At the HSE06 level, Lu4N2S3 (C2/m) shows a calculated lowest direct bandgap of 2.44 eV and a bandgap calculated with spin–orbit coupling (SOC) of 2.37 eV.
According to r2SCAN, NaSrVO4 (P21/c) has a CBM effective mass of 14.00 m_e.
At the r2SCAN+rVV10 level, C8H5F6NO4S2 (Fdd2) shows an effective electron mass in the a direction of 1.8 m_e.
At the r2SCAN level, intermetallic Sr3Tl2Pb (Cmmm) shows a Sr 4d partial density of states at the Fermi level per eV per Sr atom of 0.31, a Tl 6s partial density of states at the Fermi level per eV per Tl atom of 0.050, a Tl 6p partial density of states at the Fermi level per eV per Tl atom of 0.57, a Pb 6s partial density of states at the Fermi level per eV per Pb atom of 0.036 and a Pb 6p partial density of states at the Fermi level per eV per Pb atom of 0.71.
According to r2SCAN, SrBi2Ta2O9 (I4/mmm) has a Bi quadrupolar coupling constant CQ (absolute value) of 214 MHz, a highest Bi NQR frequency of 35.7 MHz, a principal EFG component Vzz at the Ta site of -2.83 ×10²¹ V/m², a Ta-site field-gradient asymmetry parameter of 0.00, a Ta quadrupolar coupling constant CQ (absolute value) of 217 MHz and a highest Ta NQR frequency of 46.4 MHz.
At the HSE06 level, H2Pb2Se4 (P1) shows a calculated lowest direct bandgap of 1.41 eV, a bandgap calculated with spin–orbit coupling (SOC) of 1.00 eV and a calculated direct band gap with SOC of 1.05 eV.
According to r2SCAN, Ca2AgAl6 (C2/m) has a Ca 3d partial density of states at the Fermi level per eV per Ca atom of 0.38, an Ag 4d partial density of states at the Fermi level per eV per Ag atom of 0.072 and an Al 3p partial density of states at the Fermi level per eV per Al atom of 0.26.
According to r2SCAN, MgZr2Al2 (P4/mbm) has a mean atoms-in-molecules (AIM) charge on Mg of 1.42 e and a mean atoms-in-molecules (AIM) charge on Zr of 0.91 e.
According to r2SCAN, intermetallic Mn2CuGa4 (I4/mmm) has a Re εr at 633 nm wavelength of -1.1 and an imaginary relative permittivity (2nk) at 633 nm of 16.
At the r2SCAN level, intermetallic Cu3Ag (Imma) shows a volume per atom of 12.9 Å³ per atom.
According to r2SCAN+rVV10, AlCl2CuI2 (C2) has a principal EFG component Vzz at the Cl site of 11.8 ×10²¹ V/m², a Cl-site field-gradient asymmetry parameter of 0.67, a Cl quadrupolar coupling constant CQ (absolute value) of 23.3 MHz and a highest Cl NQR frequency of 12.5 MHz.
According to r2SCAN+U, sodium bismuth molybdenum fluoride (Na2BiMoF8) (P2/m) has an electron effective mass at 9° from the a axis of 0.66 m_e, a me* at 9° from the ab-plane normal of 0.99 m_e and an electron effective mass along b of 1.1 m_e.
According to r2SCAN, intermetallic Pd2Pt3Al3 (Immm) has an interband ε2 at 0.5 eV of 54, an interband ε2 at 0.75 eV of 41, an interband ε2 at 1 eV of 32, an interband ε2 at 1.25 eV of 30, an interband ε2 at 1.5 eV of 23 and an interband ε2 at 2 eV of 17.
According to r2SCAN, intermetallic Mg2Zn (I4/mcm) has a L* value of 94, an a* of -1, a CIE b* of 1 and a chroma C* of 1.
According to r2SCAN, intermetallic NiAuZn2 (I4/mmm) has a mean Bader atomic volume of nickel of 12.3 Å3, a mean Bader atomic volume of gold of 19.1 Å3 and a mean Bader atomic volume of zinc of 11.4 Å3.
According to r2SCAN+rVV10, ClHgSe (P-1) has a m*_DOS,h of 1.2 m_e, a NV (300 K) of 3.5e+19 cm⁻³ and an E(VB) − E(VB−1) of 0.88 eV.
According to r2SCAN, strontium iridium phosphide (SrIr3P2) (C2/m) has a mean Bader atomic volume of strontium of 15.3 Å3, a mean Bader atomic volume of iridium of 18.1 Å3 and a mean Bader atomic volume of phosphorus of 14.1 Å3.
According to r2SCAN+rVV10, thallium bismuth mercury telluride (TlBiHgTe3) (Cmcm) has a number of electrons in occupied 6s states per Tl atom of 1.9, a band center ε_6s − E_VBM of occupied Tl states of -4.80 eV, a number of electrons in occupied 6p states per Tl atom of 1.1, a number of electrons in occupied 6s states per Bi atom of 2.0, a band center ε_6s − E_VBM of occupied Bi states of -10.65 eV and a number of electrons in occupied 6p states per Bi atom of 2.6.
According to r2SCAN+rVV10, C13H15BrF4N2 (Cc) has a mean atoms-in-molecules (AIM) charge on C of 0.34 e, a mean atoms-in-molecules (AIM) charge on H of 0.07 e, a mean atoms-in-molecules (AIM) charge on N of -1.02 e, a mean atoms-in-molecules (AIM) charge on Br of -0.75 e and a mean atoms-in-molecules (AIM) charge on F of -0.68 e.
According to r2SCAN, BaCuMg2S4 (Cmcm) has an avg. Im ε_inter for λ from 800 to 2500 nm of 3.6.
At the r2SCAN level, elpasolite BiCs2F6Na (Fm-3m) shows an E(VB) − E(VB−1) of 1.79 eV.
According to r2SCAN, LuMoNa2O8P (Ibca) has a hydrostatic pressure coefficient of the energy gap of 13.5 meV/GPa, a calculated derivative of the band gap with respect to ln V of -0.89 eV, a calculated volume deformation potential of the minimum direct band gap of -0.89 eV and a bulk modulus B of 65.6 GPa.
At the r2SCAN level, LaFeSi2 (P-1) shows a mean Bader atomic volume of lanthanum of 21.1 Å3, a mean Bader atomic volume of iron of 14.1 Å3 and a mean Bader atomic volume of silicon of 19.4 Å3.
At the r2SCAN level, Sc7Hf (Immm) shows an unscreened plasma frequency of 1.97 eV, a root-mean-square Fermi velocity of 1.79 ×10⁵ m/s, a bulk resistivity × electron mean free path of 25.2 ×10⁻¹⁶ Ω m², a minimum plasma frequency of 1.17 eV, a maximum Drude plasma frequency of 2.71 eV and a ρλ along the most favorable axis of 13.7 ×10⁻¹⁶ Ω m².